According to optB86b-vdW, a sliding vdW homobilayer of InSe (0° twist, initial stacking AbbA BccB, final stacking AbbA CaaC) (biaxial strain of +4%, stacking sequence read from the bottom up, capital letters denote anions) (remark: not checked against measurements; sensitive to the choice of valence shells) has an interlayer binding energy of 19.10 meV/Å², a sliding barrier of 26.92 meV per unit cell, a sliding barrier per area of 1.777 meV/Å² and a peak interlayer shear stress of 371 MPa.

According to ωB97M-V//r2SCAN+rVV10, the reaction GeH4(g) → GeH3* + H* (dissociative adsorption) at two neighbouring atoms of a step's edge (bare Si and bare Si) on stepped (000-1) surface of 4H-SiC (bilayer step height), all other surface sites capped by H (2.62 nm² supercell) (remark: r2SCAN+rVV10 missed its lab check on barriers; a barrierless path may exist; a spin crossing wasn't calculated; a structure isn't fully relaxed; its electronic state is in doubt) has an activation barrier (from the adsorbed state) of 0.11 eV, a transition-state energy (relative to the separated reactants) of -0.16 eV and an overall barrier (largest rise from any state to a later one) of 0.11 eV.

According to DFT-r2SCAN, As on Si's site next to S on O's site in alpha-quartz SiO2 (P3221) (charge -1) has a Bader charge of O (one atom 4.5 Å from the defect's centre) of -1.62 e.

According to optB88-vdW//rev-vdW-DF2, the reaction Mo(NH)F5* → Mo(NH)F4* + F* on Mo/N-terminated β-Mo2N(001) (remark: the same calculation in rev-vdW-DF2 missed its lab check) has an activation barrier from the adsorbed reactant of 0.34 eV.

At the ωB97M-V//ωB97X-D3(BJ) level, gaseous InCl3(NH3) (name: amminetrichloroindium) shows a In 5s share of the extra electron's orbital in the relaxed anion of 43 %, a Cl 3p share of the extra electron's orbital in the relaxed anion of 34 %, a In 5p share of the extra electron's orbital in the relaxed anion of 15 %, a share of the extra electron's orbital in the relaxed anion that lies outside the free atoms' occupied shells of 5 % and a root-mean-square radius of the extra electron's orbital in the relaxed anion of 2.2 Å.

According to B2GP-PLYP-D3(BJ)//ωB97X-D3(BJ), the gas-phase dissociative electron attachment e⁻ + Hf(MeCp) → Hf + MeCp⁻ (remark: not checked against measurements; spin-contaminated; an atom's spin-orbit lowering may be too small) has a thermochemical threshold energy at 0 K of 2.62 eV.

According to RPBE//rev-vdW-DF2, CH3CH2CH2CH(ads) → CH3CH2CH2C(ads) + H(ads) on Al-terminated θ-phase CuAl2(001) (remark: the surface itself rearranges) has an activation barrier from the adsorbed reactant of 1.44 eV.

According to PBEsol ΔSCF on r2SCAN+rVV10 geometries, a Si atom (in Cl3Si; bonded to 3 Cl, and to O of the surface) of reacted SiCl4 (split into Cl3Si (on Hf and O) and Cl (on Hf)) on bare monoclinic HfO2(-111) (coverage 0.76 per nm²) (remark: not checked against measurements; other products may be lower) has a core-level Si 2p3/2 binding-energy shift (relative to Si bonded to 4 Cl in gaseous SiCl4) of -1.20 eV.

At the r2SCAN+rVV10 level, rutile TiO2 codoped with 4 Sc_Ti and 4 Sb_Ti per 8 f.u. (lowest arrangement found, stress-free, space group Cmmm) (remark: not checked against measurements) shows a share of O in the valence band edge of 1, a share of Sb in the conduction band edge of 0.43, a share of O in the conduction band edge of 0.37 and a share of Sc in the conduction band edge of 0.20.

At the CCSD(T)//ωB97X-D3(BJ) level, gas-phase AlCl(NCO) fragmenting into Al(NCO) and atomic chlorine (remark: not checked against measurements) shows a bond dissociation energy at 0 K of 3.01 eV.

According to transition-state theory on r2SCAN+rVV10, the reaction [C5H7O2]* + Hf(NMe2)4 → NMe2* + [C5H7O2]Hf(NMe2)3 (Hf(NMe2)4 = tetrakis(dimethylamido)hafnium) at a full inhibitor layer of acetylacetone (enol) (bound by Hacac + NH2* → C5H7O2* + NH3; 3.4 per nm²), less one molecule per cell, on a-Si3N4 surface bearing 4.3 NH2 groups and 4.3 NH groups per nm² (surface cell area 1.16 nm², p = 10 Pa) (remark: not checked against measurements; from a constrained structure, not a true saddle; its edge-sharing tetrahedra may be unusually reactive; one patch of a glass that a learned potential made; the slab has a lower form; with estimated vibrations) has a log10 of the prefactor of the reaction from the adsorbed state in s⁻¹ (250 °C) of 13.1 and a log10 of the rate constant of the reaction from the adsorbed state in s⁻¹ (250 °C) of -26.0.

At the HSE06 (relaxed in HSE06) + transition-state theory with r2SCAN prefactors level, V_O defect in amorphous In-Ga-Zn oxide, In/Ga/Zn = 5/1/6 (mean over samples) (remark: a learned potential made the glass; not checked against measurements) shows a log10 of the defect's diffusivity in cm²/s (at 100 °C, Fermi level at the conduction band minimum, with trapping at charge 0) of -18.2, a log10 of the defect's diffusivity in cm²/s (at 200 °C, Fermi level at the conduction band minimum, with trapping at charge 0) of -14.6, a log10 of the defect's diffusivity in cm²/s (at 300 °C, Fermi level at the conduction band minimum, with trapping at charge 0) of -12.3 and a log10 of the defect's diffusivity in cm²/s (at 400 °C, Fermi level at the conduction band minimum, with trapping at charge 0) of -10.7.

According to transition-state theory on rev-vdW-DF2//r2SCAN+rVV10, the reaction RuCp2 → Ru(C5H5)* + C5H5* (dissociative adsorption) on Pt(111), with a quarter layer of O in fcc hollows (2×2) (1.07 nm² supercell) (remark: r2SCAN+rVV10 missed its lab check on barriers; a lower path may exist; its electronic state is in doubt) has a log10 of the rate constant of crossing the barrier in s⁻¹ (from the adsorbed state, 100 °C) of 4.1, a log10 of the rate constant of crossing the barrier in s⁻¹ (from the adsorbed state, 200 °C) of 5.8, a log10 of the rate constant of crossing the barrier in s⁻¹ (from the adsorbed state, 300 °C) of 7.0 and a log10 of the rate constant of crossing the barrier in s⁻¹ (from the adsorbed state, 400 °C) of 7.8.

According to PBEsol on rescaled r2SCAN geometries, a suspended (0001)-oriented film, 4.1 nm in thickness, of osmium (P63/mmc) (19 atomic layers thick, [11-20] transport direction, T = 300 K) (remark: not checked against measurements; a lower magnetic state may have been missed) has a ballistic conductance per width (Fermi level shifted by -0.2 eV) of 63.3 G₀/nm, a ballistic conductance per width (Fermi level shifted by -0.1 eV) of 64.0 G₀/nm, a ballistic conductance per width (Fermi level shifted by +0.1 eV) of 66.3 G₀/nm and a ballistic conductance per width (Fermi level shifted by +0.2 eV) of 68.2 G₀/nm.

At the r2SCAN-D4/SMD//B3LYP-D4 level, the Si–C bond-breaking reaction of Si(OH)3-CH2SiH3 (a cluster modeling SiC or SiCO) with F⁻ in water (associative pathway, 3 additional explicit waters, etchant concentration 1 mol/L) (remark: this method missed its lab check; in ωB97M-V/SMD it lies below a neighboring minimum, so is no barrier from that side) shows a Gibbs energy of the first transition state relative to the separated reactants (Si-F forms, 25 °C) of 42.4 kJ/mol.

According to TASK on r2SCAN geometries, SnO2 (P42/mnm) at a substitutional W doping level of 8.6×10²⁰/cm³ (3.12% of Sn positions) (neutral dopants on a regular lattice, r2SCAN cell of the dopant-free crystal, SOC off) (remark: not checked against measurements; dopant states pin the Fermi level, so the carrier count is an estimate) has a magnetic moment per dopant of 1.19 μB, a magnetic moment on W of 1.02 μB and a magnetic moment on W's neighbors of -0.16 μB.

At the DFT-PBEsol level, wurtzite Zn0.67Mg0.33O doped with Y (12.5% of cation sites), charge-compensated by cation vacancies (6.25% of cation sites) (σ = 0, monodomain, single SQS configuration, Zn23Mg16Y6O48) (remark: the same calculation in r2SCAN+rVV10 missed its lab check) shows a piezoelectric constant d33,f of a clamped film (along c) of 11.55 pm/V.

According to RPBE//r2SCAN+rVV10, the reaction Sn* + F* + Si(CH3)3(OCH3)(g) → Sn(OCH3)* + SiF(CH3)3(g) at a top Sn atom (originally bonded to 6 F) on SnF4(001) (1.65 nm² cell) (remark: not checked against measurements) has a reaction energy of the ligand's uptake of -0.34 eV.

According to scalar-relativistic r2SCAN, the sodium–tellurium neutral-atom pair in isolation (lowest electronic state found, head-on collision, vs. center-of-mass energy) (remark: not checked against measurements) has a distance of closest approach (at 1 eV) of 2.000 Å, a distance of closest approach (at 3 eV) of 1.849 Å, a distance of closest approach (at 10 eV) of 1.576 Å, a distance of closest approach (at 30 eV) of 1.282 Å, a distance of closest approach (at 100 eV) of 0.996 Å and a distance of closest approach (at 300 eV) of 0.761 Å.

At the PBE0-D3(BJ) level, gaseous SMe shows a dipole moment of 1.71 D, a HOMO energy of -6.62 eV, a theoretical HOMO-LUMO gap of 2.85 eV, a zero-point energy of 93.4 kJ/mol, a standard entropy at 298 K of 244 J/(mol K) and a harmonic wavenumber of the strongest infrared band of 578 cm-1.

At the r2SCAN+rVV10 level, the reaction MoOCl4 → MoOCl3* + Cl* at a full inhibitor layer of acetic acid (bound by AcOH → C2H3O2* + ½ H2; 7.4 per nm²), less one molecule per cell, on bare (110) face of tungsten (surface cell area 1.48 nm²) (remark: the inhibitors move aside, over an unknown barrier) shows a Bader charge of the reacting W atom at the transition state of 0.27 e, a Bader charge of the reacting Mo atom at the transition state of 2.08 e and a Bader charge of the reacting Cl atom at the transition state of -0.61 e.

At the HSE06 on r2SCAN geometries level, an In atom (bonded to 6 O; 2.71 Å from the defect) at interstitial H (charge +1; as a hydroxyl; nearest metals Zn at 2.4 Å, Zn at 2.5 Å, Ga at 2.6 Å, In at 2.7 Å and In at 2.8 Å) in amorphous In-Ga-Zn oxide (In:Ga:Zn = 4:2:3) (remark: such values missed their lab check, which had only other elements; a learned potential made the glass) shows a quadrupole coupling C_Q of ¹¹⁵In of 252 MHz.

At the rev-vdW-DF2//r2SCAN+rVV10 level, the reaction Cu(Me2amd)* + H(Me2amd)(g) → Cu(Me2amd)2* + 0.5 H2(g) (Me2amd = N,N'-dimethylacetamidinate) at the added Cu atom (originally bonded to 3 Cu) on Cu(111) with a single adatom (1.37 nm² supercell) (remark: not checked against measurements) shows a reaction energy of the ligand's uptake of -1.13 eV.

At the DFT (LDA) level, polar orthorhombic (Pca21) Hf0.5Zr0.5O2 with Sc on 6.25% of the cation sites and compensating vacancies on 1.56% of the O sites ((001) film at -1% biaxial strain, one quasi-random Hf15Zr15Sc2O63 cell) (remark: not checked against measurements) shows a lattice constant a of 5.135 Å, a lattice constant b of 4.946 Å and a lattice constant c of 5.060 Å.

At the ωB97M-V//ωB97X-D3(BJ) level, the gas-phase release of a singly charged oxygen cation from ReOF4⁺ to form ReF4 (remark: not checked against measurements) shows a dissociation energy at 0 K of 9.19 eV.

At the r2SCAN+rVV10 level, initially bare Al(100), after adsorbing 12.6 Cl per nm² (1.27 nm² cell) (remark: a rebuilt layer, which a real surface needn't reach; from a provisional projection) shows a mean ICOHP of the intact back bonds to Al before the modification (surface Al bonded to 1 Cl of the added atoms) of -1.97 eV and a mean ICOHP of the intact back bonds to Al after the modification (surface Al bonded to 1 Cl of the added atoms) of -2.16 eV.

At the RPBE//rev-vdW-DF2 level, CpH adsorbed on Al/Ni-terminated NiAl(110) (remark: the same calculation in rev-vdW-DF2 missed its lab check) shows an adsorption energy (negative if bound) of 0.51 eV and a formation energy (against CH4(g) and H2(g)) of 7.01 eV.

At the r2SCAN+rVV10 level, an unsupported (001) nanosheet comprising 6 cationic layers of orthorhombic Pca21-ZrO2 (polar axis: c, substitution: O → 2 F, substitutions per face per cell: 2, cell area: 27 Å², face labels: by as-cut polarization) (remark: not checked against measurements; the film left that phase as it relaxed, and what it became depends on the search) shows an effective coordination number in cation layer 1 (counted from the polarization's positive face) of 6.9, an effective coordination number in cation layer 2 (counted from the polarization's positive face) of 6.7, an effective coordination number in cation layer 3 (counted from the polarization's positive face) of 6.7, an effective coordination number in cation layer 4 (counted from the polarization's positive face) of 6.7, an effective coordination number in cation layer 5 (counted from the polarization's positive face) of 6.7 and an effective coordination number in cation layer 6 (counted from the polarization's positive face) of 6.9.

According to DFT-r2SCAN, tantalum metal (Im-3m) (under (112)[-1-11] shear, all other stress components relaxed) (remark: past the first instability in r2SCAN) has a strain normal to the plane (at 17.5% shear strain) of 0.9 %, a strain normal to the plane (at 19.1% shear strain) of 1.0 %, a strain normal to the plane (at 21% shear strain) of 1.2 % and a strain normal to the plane (at 24.5% shear strain) of 1.5 %.

According to PBEsol + harmonic transition-state theory on rescaled r2SCAN geometries and vibrations, interstitial helium (He(i)) diffusion in titanium disilicide (Fddd) (minimum-D direction [010], a = shortest axis, c = longest axis) (remark: not checked against measurements; most of the impurity would be trapped at vacancies, so a measured diffusivity would be lower) has a log10 of the diffusivity in m²/s (100 °C) of -10.2, a log10 of the diffusivity in m²/s (400 °C) of -8.8, a log10 of the diffusivity in m²/s (800 °C) of -8.1, an activation energy of diffusion (Arrhenius slope at 400 °C) of 0.24 eV and a log10 of the diffusion prefactor D0 in m²/s (400 °C) of -7.0.

According to DFT-r2SCAN, an O atom (bonded to 2 In, 1 Ga and 1 Zn; 3.47 Å from the defect) at interstitial H (charge +1; as a hydroxyl; nearest metals Zn at 2.5 Å, Zn at 2.6 Å, In at 2.7 Å, Zn at 2.9 Å and Zn at 3.0 Å) in amorphous InGaZnO4 (cooled at 3 K/ps) (remark: such values missed their lab check; a learned potential made the glass) has a quadrupole coupling C_Q of ¹⁷O of -2.25 MHz and a field-gradient asymmetry η of 0.72.

According to detailed balance with unit sticking on r2SCAN+rVV10//rev-vdW-DF2, SiH3N(C(CH3)(NCH3))(CH3)/Ru(10-15) (remark: the same calculation in rev-vdW-DF2 missed its lab check on binding energies) has a log10 of the desorption rate constant in s⁻¹ (200 °C) of -35.4, a log10 of the desorption rate constant in s⁻¹ (300 °C) of -25.5 and a log10 of the desorption rate constant in s⁻¹ (400 °C) of -18.6.